compound	space group	case	functional	result
Zr5NbC5	C2/m	(100) face, slab thickness = 9.8 Å	r2SCAN	surface energy 3.61 J/m2
La2Pt6PdB	R-3m	-	r2SCAN+SOC	density of states within about 0.4 eV of the Fermi level 0.525 states/eV per atom